DFT results

Calculations on In on Zn's site in wurtzite ZnO (P63mc) (charge +1) with r²SCAN (remark: such values missed their lab check, which had only other elements) yield an initial-state Zn 2p binding-energy shift from the perfect crystal (mean over 10 atoms 3.3 Å from the defect's centre) of 0.49 eV.

With harmonic transition-state theory on r2SCAN+rVV10//rev-vdW-DF2, we obtain for the reaction SiHI2* → SiHI* + I* on Si-terminated IrSi(011) (axes b < a < c) (remark: the same calculation in rev-vdW-DF2 missed its lab check on barriers) a log10 of the forward rate constant in s⁻¹ (200 °C) of 11.9, a log10 of the forward rate constant in s⁻¹ (300 °C) of 12.0, a log10 of the forward rate constant in s⁻¹ (400 °C) of 12.1 and a log10 of the backward rate constant in s⁻¹ (300 °C, per site at unit coverages) of 7.7.

With r2SCAN on HSE06 geometries, we obtain for a gallium vacancy in GaP (gallium monophosphide) (charge -1, spin 1, about C3v symmetry, nucleus: Ga with 4 P at 2.34 to 2.37 Å, 2.34 Å from the atom with the most spin, mean of 3 alike) (remark: the isotropic part lacks core polarization; in a test radical the isotropic part was over 25% off the all-electron value) an isotropic ⁶⁹Ga hyperfine coupling a of -21.1 MHz and an axial ⁶⁹Ga hyperfine coupling b (A∥ = a + 2b) of 0.70 MHz.

Calculations on the ligand transfer F* + BCl3 → Cl* + BFCl2, which hands Cl to a top Sc atom (originally bonded to 5 F) on fivefold-coordinated site on ScF3(100) (A = 1.62 nm² per surface cell) with ωB97M-V//r2SCAN+rVV10 (remark: r2SCAN+rVV10 missed its lab check on barriers; a higher saddle may lie on the way; a lower path may exist) yield an activation barrier (from the adsorbed state) of 0.28 eV and an overall barrier (largest rise from any state to a later one, desorption included) of 1.30 eV.

Calculations on the N-terminated (10-11) surface of ε-phase TaN with a layer of adsorbed C atoms (lateral cell area: 1.12 nm²) with rev-vdW-DF2 (remark: the surface itself rearranges; lies above a mixture of thinner and denser layers in rev-vdW-DF2) yield a work function (7.1 per nm²) of 5.42 eV and a mean Bader charge per adsorbate (7.1 per nm²) of -0.46 e.

With transition-state theory on rev-vdW-DF2//r2SCAN+rVV10, we obtain for H2O adsorbed on a full inhibitor layer of (dimethylamino)trimethylsilane (bound by SiMe3(NMe2) → SiC5H14N* + ½ H2; 1.9 per nm²) on Ru (0001), bare (lateral cell area 1.57 nm², under 10 Pa of gas) (remark: r2SCAN+rVV10 missed its lab check on layers' densities and losses) a log10 of the equilibrium fractional coverage by the intact molecule, ignoring reactions (250 °C) of -8.4.

With r2SCAN+rVV10, we obtain for a shorted capacitor of polar (Pca21) Hf0.5Zr0.5O2 (111) between Ir(111) electrodes (4 cation planes thick, ordered alloy, fcc Ir strained to fit the film, abrupt single-domain model, polarization counted from cubic fluorite) (remark: not checked against measurements; rough, as the film has no bulk-like middle) an out-of-plane polarization in the film's middle as a share of the bulk's of 109 %.

Calculations on the decomposition of chemisorbed or physisorbed CH3 to surface-bound CH2 and H on Al/Ir-terminated IrAl(110) with rev-vdW-DF2 (remark: this method missed its lab check) yield an activation barrier from the adsorbed reactant of 0.48 eV.

With RPBE//rev-vdW-DF2, we obtain for the reaction dmap* → CH3N(CH3)CH2C(CH3)O* + H* on Ni/Si-terminated NiSi(111) precovered with 10.4 O per nm² (1.16 nm² cell, dmap: 1-dimethylamino-2-propoxide) (remark: the surface itself rearranges; the layer rearranges into a lower form than its reference; the layer has a lower arrangement that the search missed; the search may have missed a lower arrangement of the layer; may include a further rebuilding of the surface) a reverse activation barrier from the separately adsorbed products of 2.03 eV.

With r2SCAN on r2SCAN+rVV10 geometries, we obtain for the reaction Si-N + NH3 → Si-NH2 + H-N of one molecule with one Si-N bond in amorphous SiBCN (hydrogen content 8 at.%, cell composition Si28B24N54C8H10) (local geometry of one site picked for low-energy transition and final states: 1.84 Å bond from the attacked Si (4 N ligands) to the leaving N (bound to 3 Si, angles to the bond 108° and 129°)) (remark: not checked against measurements; the glass is a bond-switching model; this glass's gap and easiest reactions may be those of defects) an energy of the molecule beside the bond before it reacts (relative to the free gas and the empty glass) of -1.14 eV.

With r²SCAN, we obtain for the hcp Ru(0001) / about 15 Å of melt-quenched TiN / hcp Ru(0001) junction (the lowest in energy of 3 small samples, listed from the bottom up, close-packed rows parallel) (remark: this method missed its lab check; a learned potential made the glass) a rigid work of separation (at the weakest rigid cut) of 3.50 J/m², a relaxed work of separation (at the weakest rigid cut) of 2.23 J/m², a rigid work of separation (between the lower Ru and the TiN) of 4.59 J/m² and a rigid work of separation (between the TiN and the upper Ru) of 4.22 J/m².

With GGA-PBEsol, we obtain for the band of the Si-O stretch of OH bonded to Si (mixed with the motion of the slab's own bonds; one mode per cell) at the reacting site after the step O-H* + SiMe3Cl → O-SiMe2Cl* + CH4 on α-cristobalite SiO2(101) surface with 4.9 single silanol groups per nm² (A_cell = 1.6 nm²) (remark: the product may have lower forms) a mean length of the stretching bonds of 1.628 Å.